[rMS-RPBEl] RuAgPtNiAl4 (space group Pmmm) (remark: doubtful: it includes the strain energy of another functional's geometry): E_f = -0.7 eV/atom
[PET-OMat-S+D3(BJ) (machine-learned potential)] NaBe2Zn2P3 (space group R-3m), R-3m order with 100% unlike pairs: E_f = -0.2 eV/atom
[WC] tetragonal RbCoC4O4 (space group I-4) (remark: doubtful: it includes the strain energy of another functional's geometry): E_f = -0.8 eV/atom
[LDA] rhombohedral Al7PAs6 (space group R3m) (remark: doubtful: it includes the strain energy of another functional's geometry): E_f = -0.5 eV/atom
[r²SCAN+rVV10] orthorhombic NiAg5 (space group Cmmm) (remark: doubtful: it includes the strain energy of another functional's geometry): E_f = 0.1 eV/atom
[r²SCAN] PbZnSe2 (space group Pmc21): E_f = -0.6 eV/atom
[HSE] monoclinic ordered BaIrAl3.5Ga0.5 (space group P2/m): E_f = -0.6 eV/atom
[LAK] SnPtS4 (space group P-4m2) (remark: doubtful: it includes the strain energy of another functional's geometry): E_f = -0.5 eV/atom
[GGA-PBEsol] monoclinic ordered Sn0.2Ge0.8S (space group C2/m): E_f = -0.3 eV/atom
[GGA-PBEsol] tetragonal Ti2Ag5 (space group I4/mmm): E_f = 0.0 eV/atom
[HSE] tetragonal Cr3FeS4 (space group I-42m) (remark: doubtful: it includes the strain energy of another functional's geometry): E_f = -0.5 eV/atom
[r²SCAN] Pb2CdBeS4 (space group P3m1): E_f = -0.6 eV/atom
[r²SCAN] tetragonal La2Li3AlSn4 (space group P-4m2): E_f = -0.7 eV/atom
[HSE] tetragonal Na2AlBSe4 (space group I-4): E_f = -0.9 eV/atom
[PET-OMat-S (machine-learned potential)] Ba2AlSiP (space group P21/m): E_f = -0.6 eV/atom
[r²SCAN] rhombohedral TcCuF6 (space group R-3): E_f = -2.0 eV/atom
[r²SCAN] monoclinic W4Ru5Ag (space group C2/m): E_f = 0.2 eV/atom
[GGA-PBEsol] ScCN2F (space group Cmcm): E_f = -1.6 eV/atom
[SevenNet-0 (machine-learned potential)] tetragonal ZrRh6Al (space group P4/mmm): E_f = -0.6 eV/atom
[LDA] hexagonal Pd2Ge (space group P6_3/mmc) (remark: doubtful: it includes the strain energy of another functional's geometry): E_f = -0.4 eV/atom
[GGA-PBEsol] rhombohedral ordered Mg0.5Cd0.5S0.5Te0.5 (space group R3m): E_f = -0.7 eV/atom
[HSE] SrAuBi (space group P-6m2): E_f = -0.8 eV/atom
[MACE-MPA-0 (machine-learned potential)] rhombohedral ordered GeSe0.5Te0.5 (space group R3m), 55% unlike-species pairs, R3m ordering (remark: doubtful: it includes the strain energy of another functional's geometry): E_f = -0.1 eV/atom
[HSE] trigonal In2Al4P3As3 (space group P3m1) (remark: doubtful: it includes the strain energy of another functional's geometry): E_f = -0.5 eV/atom
[PET-OMat-S (machine-learned potential)] Mg3InN3 (space group P63/mmc): E_f = -0.4 eV/atom
[mBEEF] orthorhombic MoReS4 (space group Pmmn) (remark: doubtful: it includes the strain energy of another functional's geometry): E_f = -0.5 eV/atom
[GGA-PBEsol] monoclinic BaTaO2 (space group C2/m) (remark: doubtful: it relaxed to a cell whose proportions differ from the given one's by over 8%): E_f = -1.9 eV/atom
[r²SCAN] La2S2Te (space group I4/mmm): E_f = -2.1 eV/atom
[GGA-PBEsol] tetragonal CrNi6Si (space group P4/mmm): E_f = -0.3 eV/atom
[LAK] orthorhombic Ca4Ga3Ge (space group Pmm2) (remark: doubtful: it includes the strain energy of another functional's geometry): E_f = -0.5 eV/atom
[optPBE-vdW] PtSe (space group R-3m): E_f = -0.3 eV/atom
[LDA] rhombohedral ordered Cd0.5Zn0.5Se0.5Te0.5 (space group R3m): E_f = -0.3 eV/atom